{"compound": "ZrNb2C3", "space_group": "Immm", "system": "(010) surface", "method": "RPBE", "RPBE E_ad(CO) [eV]": -0.49}
{"compound": "tungsten boride (W2B)", "space_group": "I4/mcm, no. 140", "system": "(0 0 1) slab", "method": "RPBE", "RPBE E_ad(CO) [eV]": -2.06, "RPBE E_ad(COOH) [eV]": -1.78, "E_ads(CO) − E_ads(COOH) (RPBE) [eV]": -0.28}
{"compound": "iron aluminum silicide (Fe3AlSi2)", "space_group": "P-3m1, no. 164", "system": "slab: large", "method": "RPBE", "RPBE E_ad(CO) [eV]": -1.94}
{"compound": "ordered Hf0.25Zr0.75", "space_group": "P6_3/mmc, no. 194", "method": "RPBE", "remark": "−3.01 eV and −2.86 eV on other faces", "RPBE E_ad(CO) [eV]": -3.203}
{"compound": "intermetallic MgPtIn(1 1 1) surface", "space_group": "F-43m, no. 216", "method": "RPBE", "RPBE E_ad(CO) [eV]": -0.96}
{"compound": "intermetallic WIr4(0001) surface", "space_group": "R-3m, no. 166", "system": "slab: large", "method": "RPBE", "RPBE E_ad(CO) [eV]": -1.82}
{"compound": "cadmium bismuth antimonide (CdBiSb)", "space_group": "P1, no. 1", "system": "(1 0 0) slab", "method": "RPBE", "remark": "relaxed again to a volume 10% larger than its try's", "RPBE E_ad(CO) [eV]": -0.01, "RPBE E_ad(COOH) [eV]": 0.08, "E_ads(CO) − E_ads(COOH) (RPBE) [eV]": -0.09}
{"compound": "platinum silicide (Pt4Si)", "space_group": "P4/nmm, no. 129", "system": "(1 1 3) slab", "method": "RPBE", "RPBE E_ad(CO) [eV]": -1.64}
{"compound": "SnHg2GeAs4(1 0 0) surface", "space_group": "I-4, no. 82", "method": "RPBE", "remark": "relaxed again to a volume 10% larger than its try's", "RPBE E_ad(CO) [eV]": -0.03}
{"compound": "TaMoN", "space_group": "P4/nmm", "system": "(001) surface", "method": "RPBE", "RPBE E_ad(CO) [eV]": -0.731}
{"compound": "NiZnSb", "space_group": "F-43m", "system": "(110) surface", "method": "RPBE", "RPBE E_ad(CO) [eV]": -1.19}
{"compound": "intermetallic Ni3GaSn2", "space_group": "P6/mmm, no. 191", "method": "RPBE", "remark": "−1.51 eV on another face", "RPBE E_ad(CO) [eV]": -1.03}
{"compound": "BaPt2SnSb", "space_group": "P21/m", "system": "(100) surface", "method": "RPBE", "RPBE E_ad(CO) [eV]": -1.057}
{"compound": "intermetallic PdAu3(1 1 2) surface", "space_group": "I4/mmm, no. 139", "method": "RPBE", "RPBE E_ad(CO) [eV]": -0.91, "RPBE E_ad(COOH) [eV]": -0.16, "E_ads(CO) − E_ads(COOH) (RPBE) [eV]": -0.75}
{"compound": "intermetallic La2Rh3Ga(10-11) surface", "space_group": "R-3m, no. 166", "method": "RPBE", "RPBE E_ad(CO) [eV]": -2.16}
{"compound": "TbPd2Ge", "space_group": "Pnma", "method": "RPBE", "remark": "−1.25 eV on another face", "RPBE E_ad(CO) [eV]": -0.83}